* TS1 of aqueous Ga-As oxidation by H2O2 in the GaAs cluster model Ga(OH)2(H2O)-AsH2, 6 further explicit waters, etchant at 1 mol/L, multistep oxidation; at this point: Ga-O forms, Ga-O breaks and 2 H transfers: ωB97M-V/SMD//B3LYP-D4 Wiberg bond index (WBI) for the Ga-As bond to the departing group 0.94, IAO atomic charge at the Ga centre 1.00 e, IAO atomic charge on the departing As atom -0.15 e, Wiberg index for the partially formed Ga-O bond 0.46
* initial intermediate in aqueous-phase Ga–As bond breaking by HF in the Ga(OH)2(H2O)–AsH2 cluster model of GaAs, 1 further explicit water, etchant at 1 mol/L, a path on which the metal first binds the new group; at this point: with the bond whole and a new group other than water on the metal: ωB97M-V/SMD//B3LYP-D4 Wiberg bond index (WBI) for the Ga-As bond to the departing group 0.98, IAO atomic charge at the Ga centre 1.12 e, IAO atomic charge on the departing As atom -0.11 e, Ga-F WBO (newly formed bond) 0.55